Within DFT-r2SCAN, Mn₂Fe₂Cu (No. 129) is found to have a total magnetic moment per atom of 0.00 μB/atom.